First-principles data

[rev-vdW-DF2] parallel WS₂ bilayer whose stacking order changes from AbA BcB to AbA CaC as one layer slides over the other, biaxially strained by +2%, stacking written from the bottom layer up, anion sites capitalized (remark: not checked against measurements; sensitive to the choice of valence shells): interlayer cohesive energy = 21.92 meV/Å², interlayer sliding barrier = 16.56 meV per unit cell, E_barrier/A for interlayer sliding = 1.829 meV/Å², interlayer shear strength = 497 MPa